DFT results

Sb2Se2Te (R3m), ultrathin sheet, 2-layer slab
functional: PBE+D3(BJ)
remark: doubtful
electron affinity: 5.04 eV

Si3CGe2 (P3m1), neutral C-site vacancy, 24-atom supercell, referenced to the pure elements
functional: PBE
remark: doubtful: it includes the strain energy of another functional's geometry
formation energy: -1.30 eV

γ-ZnCl2, ultrathin sheet, thickness 1 layer
functional: vdW-DF-cx
calculated band gap: 4.46 eV

GaAl4P3As2 (Imm2)
functional: HSE06@PBE
calculated band gap: 2.11 eV

HfSn2SiO8 (Cmm2), neutral O vacancy (site 1 of 4), 24-atom cell, from the pure elements
functional: MACE-MPA-0+D3(BJ) (machine-learned potential)
formation energy: 4.93 eV

WZ AlAs (10-10) surface, 6.9 Å thick film
functional: LDA
ionization energy: 5.58 eV
experimental value: AlAs (F-43m): ionisation energy = 6 eV

ordered Si0.25Ge0.75S2 (C2), neutral S-site vacancy (site 1 of 4), 24-atom supercell, referenced to the pure elements
functional: optB86b-vdW
remark: doubtful: it includes the strain energy of another functional's geometry
formation energy: 1.63 eV

MnSn2 (1 0 1) surface (I4/mcm), 8.2 Å thick film
functional: LDA
calculated band gap: 0.00 eV

Cd8Se4Te3S (R3m)
functional: Stillinger-Weber (force field)
shear modulus (Hill average): 26.27 GPa
Young's modulus (Hill average): 66.89 GPa
elastic constant C11: 85.25 GPa
elastic constant C12: 31.65 GPa
elastic constant C13: 29.31 GPa
elastic constant C33: 91.53 GPa

HfZr2Se6 (R-3), ultrathin sheet, 4-layer slab
functional: PBE
hole mass (harmonic mean over directions): 0.184 m_e

ZrGe2 (0 0 1) surface (Cmcm), 3.8 Å thick film
functional: PBEsol
remark: doubtful
density of states within about 0.2 eV of the Fermi level: 0.782 states/eV per atom

ordered Ge0.25Si0.75 (1 0 0) surface (Pmn21), slab thickness 5.8 Å, H-passivated
functional: HSE06@PBE
calculated band gap: 2.14 eV